Calculated properties

Formula & Symmetry & Theory & Result \\
\hline
Y6SbP2Se3 & C2/m & DFT (r2SCAN) & interband ε2 (0.5 eV) 49; interband ε2 (0.75 eV) 18; interband ε2 (1 eV) 10; interband ε2 (1.25 eV) 4.2; interband ε2 (1.5 eV) 2.9; interband ε2 (2 eV) 2.8 \\
monoclinic Sc$_8$As$_4$S$_3$ & C2/m & DFT (r2SCAN) & interband ε2 (0.5 eV) 42; interband ε2 (0.75 eV) 22; interband ε2 (1 eV) 21; interband ε2 (1.25 eV) 11; interband ε2 (1.5 eV) 7.6; interband ε2 (2 eV) 5.0 \\
AgNb2Se4 & P3m1 & r2SCAN+rVV10 & interband ε2 (3 eV) 9.9; interband ε2 (5 eV) 13 \\
Ag3Au2In & C2/c & DFT (r2SCAN) & interband ε2 (0.5 eV) 100; interband ε2 (0.75 eV) 66; interband ε2 (1 eV) 29; interband ε2 (1.25 eV) 15; interband ε2 (1.5 eV) 10; interband ε2 (2 eV) 8.6 \\
Ag4TeS4 & I4/m & DFT (r2SCAN) & interband ε2 (3 eV) 8.0; interband ε2 (5 eV) 4.6 \\
orthorhombic BaCaZn$_2$ intermetallic & Amm2 & DFT (r2SCAN) & interband ε2 (0.5 eV) 68; interband ε2 (0.75 eV) 40; interband ε2 (1 eV) 29; interband ε2 (1.25 eV) 22; interband ε2 (1.5 eV) 17; interband ε2 (2 eV) 8.7 \\
orthorhombic Rh$_2$HfSi (rhodium hafnium silicide) & Cmcm & DFT (r2SCAN) & interband ε2 (3 eV) 16; interband ε2 (5 eV) 9.4 \\
hexagonal SrMo$_6$Te$_6$ (strontium molybdenum telluride) & P$\bar{6}$ & r2SCAN+rVV10 & interband ε2 (3 eV) 16; interband ε2 (5 eV) 12 \\
Na3PTe4 & I-43m & r2SCAN+rVV10 & interband ε2 (3 eV) 8.6; interband ε2 (5 eV) 6.4 \\
tetragonal CaMg$_2$Pd$_3$ intermetallic & P4/mmm & DFT (r2SCAN) & interband ε2 (0.5 eV) 71; interband ε2 (0.75 eV) 40; interband ε2 (1 eV) 16; interband ε2 (1.25 eV) 9.3; interband ε2 (1.5 eV) 7.1; interband ε2 (2 eV) 8.8 \\
rhombohedral V$_2$GaN (vanadium gallium nitride) & R3m & DFT (r2SCAN) & interband ε2 (3 eV) 16; interband ε2 (5 eV) 16 \\
tetragonal BaCuBi$_2$ intermetallic & P4/nmm & r2SCAN+rVV10 & interband ε2 (0.5 eV) 37; interband ε2 (0.75 eV) 18; interband ε2 (1 eV) 5.0; interband ε2 (1.25 eV) 2.2; interband ε2 (1.5 eV) 2.0; interband ε2 (2 eV) 3.6 \\
Ca2Zn2In & Cmmm & DFT (r2SCAN) & interband ε2 (3 eV) 11; interband ε2 (5 eV) 3.8 \\
tetragonal TaNbGe$_2$As$_2$ & P4mm & DFT (r2SCAN) & interband ε2 (3 eV) 22; interband ε2 (5 eV) 21 \\
orthorhombic Zr$_4$Ru$_3$Rh intermetallic & Pmmm & DFT (r2SCAN) & interband ε2 (3 eV) 17; interband ε2 (5 eV) 14 \\
orthorhombic La$_3$Rh$_2$Zn$_2$Si$_4$ (lanthanum rhodium zinc silicide) & Immm & DFT (r2SCAN) & interband ε2 (0.5 eV) 44; interband ε2 (0.75 eV) 30; interband ε2 (1 eV) 27; interband ε2 (1.25 eV) 25; interband ε2 (1.5 eV) 17; interband ε2 (2 eV) 19 \\
BaPt2ZnIn & I-4m2 & DFT (r2SCAN) & interband ε2 (3 eV) 12; interband ε2 (5 eV) 4.3 \\
tetragonal Mg$_3$In$_4$Al intermetallic & I4/mmm & DFT (r2SCAN) & interband ε2 (0.5 eV) 103; interband ε2 (0.75 eV) 54; interband ε2 (1 eV) 64; interband ε2 (1.25 eV) 44; interband ε2 (1.5 eV) 39; interband ε2 (2 eV) 20 \\
tetragonal Ba$_2$Pd$_4$In$_3$Sb (barium palladium indium antimonide) & P$\bar{4}$m2 & DFT (r2SCAN) & interband ε2 (3 eV) 6.0; interband ε2 (5 eV) 4.9 \\
Y2Pd5Au & Pbam & DFT (r2SCAN) & interband ε2 (0.5 eV) 3.5; interband ε2 (0.75 eV) 1.4; interband ε2 (1 eV) 2.6; interband ε2 (1.25 eV) 7.6; interband ε2 (1.5 eV) 13; interband ε2 (2 eV) 27 \\
monoclinic Ca$_4$PdPt intermetallic & C2/c & DFT (r2SCAN) & interband ε2 (0.5 eV) 68; interband ε2 (0.75 eV) 53; interband ε2 (1 eV) 36; interband ε2 (1.25 eV) 25; interband ε2 (1.5 eV) 18; interband ε2 (2 eV) 8.4 \\
La2Rh5InSi2 & P4/mbm & DFT (r2SCAN) & interband ε2 (3 eV) 12; interband ε2 (5 eV) 10 \\
ScHf2AgN & P4/mmm & DFT (r2SCAN) & interband ε2 (0.5 eV) 4.3; interband ε2 (0.75 eV) 11; interband ε2 (1 eV) 17; interband ε2 (1.25 eV) 21; interband ε2 (1.5 eV) 19; interband ε2 (2 eV) 18 \\
tetragonal NbRuPd$_2$ intermetallic & P4/mmm & DFT (r2SCAN) & interband ε2 (3 eV) 27; interband ε2 (5 eV) 8.0 \\